Simulation summary

O vacancy in a stack of amorphous HfO2 sandwiched between TiN(001) electrodes, distance to the outermost electrode plane 4.3 Å, interface 1, in am-HfO2, coordination 2 Hf, sheet density 8.6×10¹³ cm⁻² by r2SCAN (remark: one site in one model; only metastable here) -> number of Bader electrons that the electrode gains from the defect 0.46, shortest distance across the vacancy, Hf-Hf 3.69 Å
interstitial H in a stack of orthorhombic Hf0.5Zr0.5O2 between TiN(111) electrodes, 8.0 Å from the electrode's outer plane at interface 1, in the orthorhombic Hf0.5Zr0.5O2, 6.3×10¹³ per cm² by HSE06 (remark: one site in one model; run without spin) -> number of Bader electrons that the electrode gains from the defect -0.15, length of the H atom's shortest bond, to Hf 2.09 Å, Bader charge of the H atom -0.55 e
interstitial Cl in a stack of amorphous Al2O3 sandwiched between Mo(110) electrodes, with an excess of 6.2 O per nm², 2.2 Å from the outermost atomic plane of the electrode at interface 1, 8.9×10¹³ cm⁻² by LAK (remark: one site in one model; includes another atom's leaving its site) -> number of Bader electrons that the electrode gains from the defect -0.43, Bader charge of the Cl atom -0.86 e
oxygen vacancy defect in a monoclinic-phase ZrO2(010) capacitor with top and bottom TiN(001) electrodes and 5.5 more oxygen atoms per nm², N = 9.2×10¹³ cm⁻², 2.0 Å from the electrode's outermost plane at interface 2, site with 1 Ti and 2 Zr bonds by PBEsol (remark: one site in one model; the defect moves or rebonds away from this site) -> number of Bader electrons that the electrode gains from the defect 0.93